DFT results

formula; space group; case; method; result
alpha-As₂Te₃; #12; temperature: 600, bands: hse06, doping: 19; Boltzmann transport at a constant relaxation time (r2SCAN's bands fitted to HSE06's, with spin-orbit coupling); "Seebeck coefficient at 600 K and an electron concentration of 10¹⁹ cm⁻³ in the constant relaxation time approximation -305 μV/K; transport effective mass at an electron density of 10¹⁹ cm⁻³ and 600 K 0.20 mₑ; Fermi surface complexity factor at an electron concentration of 10¹⁹ cm⁻³ and 600 K 4.3; doping-optimized n-type power factor at 600 K for a 10 fs scattering time 27.5 μW/(cm K²); maximum n-type power factor along the best axis at 600 K (τ = 10 fs) 37.5 μW/(cm K²); peak σS² along the most favorable axis relative to σS² along the least favorable axis at equal n-type doping (600 K) 2.7"
ZnCN₂; #122; temperature: 600, bands: hse06, doping: 19; Boltzmann transport at a constant relaxation time (r2SCAN's bands fitted to HSE06's, with spin-orbit coupling); "Seebeck coefficient at 600 K and an electron concentration of 10¹⁹ cm⁻³ in the constant relaxation time approximation -355 μV/K; transport effective mass at an electron density of 10¹⁹ cm⁻³ and 600 K 0.82 mₑ; Fermi surface complexity factor at an electron concentration of 10¹⁹ cm⁻³ and 600 K 0.9; doping-optimized n-type power factor at 600 K for a 10 fs scattering time 10.1 μW/(cm K²); maximum n-type power factor along the best axis at 600 K (τ = 10 fs) 10.3 μW/(cm K²); peak σS² along the most favorable axis relative to σS² along the least favorable axis at equal n-type doping (600 K) 1.0"
Cu₂InGaSeS₃; #1; temperature: 600, bands: hse06, doping: 19; Boltzmann transport at a constant relaxation time (r2SCAN's bands fitted to HSE06's, with spin-orbit coupling); "Seebeck coefficient at 600 K and an electron concentration of 10¹⁹ cm⁻³ in the constant relaxation time approximation -169 μV/K; transport effective mass at an electron density of 10¹⁹ cm⁻³ and 600 K 0.19 mₑ; Fermi surface complexity factor at an electron concentration of 10¹⁹ cm⁻³ and 600 K 0.8; doping-optimized n-type power factor at 600 K for a 10 fs scattering time 4.3 μW/(cm K²); maximum n-type power factor along the best axis at 600 K (τ = 10 fs) 4.4 μW/(cm K²); peak σS² along the most favorable axis relative to σS² along the least favorable axis at equal n-type doping (600 K) 1.1"
Li₂PdO₂; #71; temperature: 600, bands: hse06, doping: 19; Boltzmann transport at a constant relaxation time (r2SCAN's bands fitted to HSE06's, with spin-orbit coupling); "Seebeck coefficient at 600 K and an electron concentration of 10¹⁹ cm⁻³ in the constant relaxation time approximation -480 μV/K; transport effective mass at an electron density of 10¹⁹ cm⁻³ and 600 K 1.04 mₑ; Fermi surface complexity factor at an electron concentration of 10¹⁹ cm⁻³ and 600 K 2.8; doping-optimized n-type power factor at 600 K for a 10 fs scattering time 33.9 μW/(cm K²); maximum n-type power factor along the best axis at 600 K (τ = 10 fs) 60.6 μW/(cm K²); peak σS² along the most favorable axis relative to σS² along the least favorable axis at equal n-type doping (600 K) 9.6"
AgGaTeSe; #9; temperature: 600, bands: hse06, doping: 19; Boltzmann transport at a constant relaxation time (r2SCAN's bands fitted to HSE06's, with spin-orbit coupling); "Seebeck coefficient at 600 K and an electron concentration of 10¹⁹ cm⁻³ in the constant relaxation time approximation -133 μV/K; transport effective mass at an electron density of 10¹⁹ cm⁻³ and 600 K 0.14 mₑ; Fermi surface complexity factor at an electron concentration of 10¹⁹ cm⁻³ and 600 K 0.8; doping-optimized n-type power factor at 600 K for a 10 fs scattering time 3.5 μW/(cm K²); maximum n-type power factor along the best axis at 600 K (τ = 10 fs) 3.7 μW/(cm K²); peak σS² along the most favorable axis relative to σS² along the least favorable axis at equal n-type doping (600 K) 1.1"
CuAlTeS; #9; temperature: 600, bands: hse06, doping: 19; Boltzmann transport at a constant relaxation time (r2SCAN's bands fitted to HSE06's, with spin-orbit coupling); "Seebeck coefficient at 600 K and an electron concentration of 10¹⁹ cm⁻³ in the constant relaxation time approximation -394 μV/K; transport effective mass at an electron density of 10¹⁹ cm⁻³ and 600 K 0.44 mₑ; Fermi surface complexity factor at an electron concentration of 10¹⁹ cm⁻³ and 600 K 3.8; doping-optimized n-type power factor at 600 K for a 10 fs scattering time 29.6 μW/(cm K²); maximum n-type power factor along the best axis at 600 K (τ = 10 fs) 30.9 μW/(cm K²); peak σS² along the most favorable axis relative to σS² along the least favorable axis at equal n-type doping (600 K) 1.1"
K₂Pd₃Se₄; #70; temperature: 600, doping: 19; a constant relaxation time in r2SCAN with spin-orbit coupling; "Seebeck coefficient at 600 K and an electron concentration of 10¹⁹ cm⁻³ in the constant relaxation time approximation -481 μV/K; S (p = 10¹⁹ cm⁻³, T = 600 K, constant τ) 512 μV/K"
Y₂CSe; #166; temperature: 600, bands: hse06, doping: 19; Boltzmann transport at a constant relaxation time (r2SCAN's bands fitted to HSE06's, with spin-orbit coupling); "Seebeck coefficient at 600 K and an electron concentration of 10¹⁹ cm⁻³ in the constant relaxation time approximation -317 μV/K; transport effective mass at an electron density of 10¹⁹ cm⁻³ and 600 K 0.24 mₑ; Fermi surface complexity factor at an electron concentration of 10¹⁹ cm⁻³ and 600 K 4.5; doping-optimized n-type power factor at 600 K for a 10 fs scattering time 25.2 μW/(cm K²); maximum n-type power factor along the best axis at 600 K (τ = 10 fs) 27.5 μW/(cm K²); peak σS² along the most favorable axis relative to σS² along the least favorable axis at equal n-type doping (600 K) 1.3"
InTe; #194; temperature: 600, bands: hse06, doping: 19; Boltzmann transport at a constant relaxation time (r2SCAN's bands fitted to HSE06's, with spin-orbit coupling); "Seebeck coefficient at 600 K and an electron concentration of 10¹⁹ cm⁻³ in the constant relaxation time approximation -323 μV/K; transport effective mass at an electron density of 10¹⁹ cm⁻³ and 600 K 0.29 mₑ; Fermi surface complexity factor at an electron concentration of 10¹⁹ cm⁻³ and 600 K 3.1; doping-optimized n-type power factor at 600 K for a 10 fs scattering time 20.3 μW/(cm K²); maximum n-type power factor along the best axis at 600 K (τ = 10 fs) 26.1 μW/(cm K²); peak σS² along the most favorable axis relative to σS² along the least favorable axis at equal n-type doping (600 K) 1.5"
BiTaO₄; #52; temperature: 600, bands: hse06, doping: 19; Boltzmann transport at a constant relaxation time (r2SCAN's bands fitted to HSE06's, with spin-orbit coupling); "Seebeck coefficient at 600 K and an electron concentration of 10¹⁹ cm⁻³ in the constant relaxation time approximation -482 μV/K; transport effective mass at an electron density of 10¹⁹ cm⁻³ and 600 K 1.87 mₑ; Fermi surface complexity factor at an electron concentration of 10¹⁹ cm⁻³ and 600 K 1.2; doping-optimized n-type power factor at 600 K for a 10 fs scattering time 17.7 μW/(cm K²); maximum n-type power factor along the best axis at 600 K (τ = 10 fs) 26.5 μW/(cm K²); peak σS² along the most favorable axis relative to σS² along the least favorable axis at equal n-type doping (600 K) 3.0"
Sr₄Cu₂O₇; #14; temperature: 600, bands: hse06, doping: 19; Boltzmann transport at a constant relaxation time (r2SCAN's bands fitted to HSE06's, with spin-orbit coupling); "Seebeck coefficient at 600 K and an electron concentration of 10¹⁹ cm⁻³ in the constant relaxation time approximation -542 μV/K; transport effective mass at an electron density of 10¹⁹ cm⁻³ and 600 K 6.13 mₑ; Fermi surface complexity factor at an electron concentration of 10¹⁹ cm⁻³ and 600 K 0.4; doping-optimized n-type power factor at 600 K for a 10 fs scattering time 8.7 μW/(cm K²); maximum n-type power factor along the best axis at 600 K (τ = 10 fs) 13.3 μW/(cm K²); peak σS² along the most favorable axis relative to σS² along the least favorable axis at equal n-type doping (600 K) 2.7"
AgInTeSe; #24; temperature: 600, bands: hse06, doping: 19; Boltzmann transport at a constant relaxation time (r2SCAN's bands fitted to HSE06's, with spin-orbit coupling); "Seebeck coefficient at 600 K and an electron concentration of 10¹⁹ cm⁻³ in the constant relaxation time approximation -121 μV/K; transport effective mass at an electron density of 10¹⁹ cm⁻³ and 600 K 0.13 mₑ; Fermi surface complexity factor at an electron concentration of 10¹⁹ cm⁻³ and 600 K 0.7; doping-optimized n-type power factor at 600 K for a 10 fs scattering time 3.1 μW/(cm K²); maximum n-type power factor along the best axis at 600 K (τ = 10 fs) 3.2 μW/(cm K²); peak σS² along the most favorable axis relative to σS² along the least favorable axis at equal n-type doping (600 K) 1.1"
RbSb; #19; temperature: 600, bands: hse06, doping: 19; Boltzmann transport at a constant relaxation time (r2SCAN's bands fitted to HSE06's, with spin-orbit coupling); "Seebeck coefficient at 600 K and an electron concentration of 10¹⁹ cm⁻³ in the constant relaxation time approximation -314 μV/K; transport effective mass at an electron density of 10¹⁹ cm⁻³ and 600 K 0.53 mₑ; Fermi surface complexity factor at an electron concentration of 10¹⁹ cm⁻³ and 600 K 1.1; doping-optimized n-type power factor at 600 K for a 10 fs scattering time 9.7 μW/(cm K²); maximum n-type power factor along the best axis at 600 K (τ = 10 fs) 23.9 μW/(cm K²); peak σS² along the most favorable axis relative to σS² along the least favorable axis at equal n-type doping (600 K) 21.5"
Pb₂Sb₂Te₄S; #164; temperature: 600, bands: hse06, doping: 19; Boltzmann transport at a constant relaxation time (r2SCAN's bands fitted to HSE06's, without spin-orbit coupling); "Seebeck coefficient at 600 K and an electron concentration of 10¹⁹ cm⁻³ in the constant relaxation time approximation -367 μV/K; transport effective mass at an electron density of 10¹⁹ cm⁻³ and 600 K 0.21 mₑ; Fermi surface complexity factor at an electron concentration of 10¹⁹ cm⁻³ and 600 K 8.6; doping-optimized n-type power factor at 600 K for a 10 fs scattering time 56.5 μW/(cm K²); maximum n-type power factor along the best axis at 600 K (τ = 10 fs) 58.3 μW/(cm K²); peak σS² along the most favorable axis relative to σS² along the least favorable axis at equal n-type doping (600 K) 1.1"